{"compound": "LaPt₂GeSi(1 0 0)", "space_group": "P4/nmm, tetragonal", "system": "8.7 Å slab", "method": "DFT-PBEsol", "remark": "doubtful: it includes the strain energy of another functional's geometry", "specific surface energy [J/m^2]": 1.33}
{"compound": "Al2CO", "space_group": "P-6m2", "system": "(11-20) surface, 6.9 Å film", "method": "DFT-r2SCAN", "remark": "doubtful: it includes the strain energy of another functional's geometry", "specific surface energy [J/m^2]": 1.36}
{"compound": "InAlO₃", "space_group": "P6₃/mmc, hexagonal", "system": "neutral vacancy on the aluminum sublattice, 30-atom host supercell", "method": "DFT (LDA)", "cell spin magnetic moment [Bohr magnetons]": 3, "largest local magnetic moment (spin contribution) [Bohr magnetons]": 0.547}
{"compound": "Si₂GeN₄", "space_group": "P2₁/m, monoclinic", "system": "nitrogen-site oxygen (site 3 of 4), 1-in-16 replacement", "method": "DFT-r2SCAN", "remark": "doubtful: it includes the strain energy of another functional's geometry", "energy of substitution [eV]": 0.24}
{"compound": "AuCuFe₂Bi₂(0 0 1)", "space_group": "P4̄m2, tetragonal", "system": "7.6 Å slab", "method": "DFT-PBE", "calculated VBM–CBM gap [eV]": 0.00}
{"compound": "RuNiGeSi", "space_group": "P21/m", "system": "(001) surface, 6.5 Å film", "method": "DFT-PBE", "specific surface energy [J/m^2]": 1.49}
{"compound": "ordered Hf₀.₈Zr₀.₂Se₂", "space_group": "C2/m, monoclinic", "system": "isolated sheet, 2-layer-thick film", "method": "PBE+D3(BJ)", "remark": "doubtful", "average electron effective mass [m_0]": 0.35}
{"compound": "HfMoAs₄(0 1 0)", "space_group": "Cm, monoclinic", "system": "10.1 Å slab", "method": "DFT-PBEsol", "calculated VBM–CBM gap [eV]": 0.00}
{"compound": "TiNiSi₂", "space_group": "Pmmn, orthorhombic", "method": "DFT-PBE", "remark": "doubtful: it includes the strain energy of another functional's geometry", "E_f [eV/atom]": -0.49}
{"compound": "Sc₄Zr₂TiO₁₂", "space_group": "R3̄, rhombohedral", "method": "optB88-vdW", "remark": "doubtful: it includes the strain energy of another functional's geometry", "mixing enthalpy with respect to R3̄ Sc₄Ti₃O₁₂ and R3̄ Sc₄Zr₃O₁₂ [meV per atom]": 20.71}
{"compound": "Hf₃Se₅S", "space_group": "P31m, trigonal", "system": "isolated sheet, 2-layer-thick film", "method": "MACE-MPA-0+D3(BJ) (machine-learned potential)", "energy of cleavage [J/m^2]": 0.47}
{"compound": "orthorhombic MgGeN2", "space_group": "Pna21", "system": "(100) surface, 10.9 Å film", "method": "MACE-MPA-0 (machine-learned potential)", "specific surface energy [J/m^2]": 1.72}